Computed values

We ran r2SCAN and r2SCAN+rVV10 on monoclinic AuSbSe in C2/c and found that its ε∞ is 25.7, its ionic permittivity is 4.98, its refraction index is 5.07, its birefringence is 0.931, its sub-bandgap reflectance is 0.449 and its electronic part of the polarisability (αel) is 15.7 Å³ per formula unit.
When CdI2-type zirconium diselenide is calculated with HSE06, the ε∞ is 9.54, the refraction index is 3.09, the birefringence is 0.901, the sub-bandgap reflectance is 0.261 and the electronic part of the polarisability (αel) is 13.6 Å³ per formula unit.
We ran r2SCAN and r2SCAN+rVV10 on orthorhombic TlGeI3 in Pnma and found that its ε∞ is 7.28, its ionic permittivity is 36.6, its refraction index is 2.70, its birefringence is 0.144, its sub-bandgap reflectance is 0.211 and its electronic part of the polarisability (αel) is 29.0 Å³ per formula unit.
When tetragonal MgHg2Cd2Te5 in I-4m2 is calculated with r2SCAN and r2SCAN+rVV10, the ε∞ is 8.81, the ionic permittivity is 4.52, the refraction index is 2.97, the birefringence is 0.140, the sub-bandgap reflectance is 0.246 and the electronic part of the polarisability (αel) is 59.3 Å³ per formula unit.
We ran r2SCAN and r2SCAN+rVV10 on monoclinic InSbS4 in P2/m and found that its ε∞ is 7.62, its ionic permittivity is 6.82, its refraction index is 2.76, its birefringence is 0.341, its sub-bandgap reflectance is 0.219 and its electronic part of the polarisability (αel) is 22.7 Å³ per formula unit.
When orthorhombic Mg2MnSe3 in Imm2 is calculated with r2SCAN+rVV10 and HSE06, the ε∞ is 4.58, the ionic permittivity is 2.37, the refraction index is 2.14, the birefringence is 0.012, the sub-bandgap reflectance is 0.132 and the electronic part of the polarisability (αel) is 20.0 Å³ per formula unit.
We ran HSE06 on rhombohedral Sr3FeRhO6 in R-3c and found that its ε∞ is 4.50, its refraction index is 2.12, its birefringence is 0.345, its sub-bandgap reflectance is 0.129 and its electronic part of the polarisability (αel) is 18.8 Å³ per formula unit.
We ran HSE06 on monoclinic CaCuCrS3 in P21/m and found that its ε∞ is 7.24, its refraction index is 2.69, its birefringence is 0.361, its sub-bandgap reflectance is 0.210 and its electronic part of the polarisability (αel) is 17.3 Å³ per formula unit.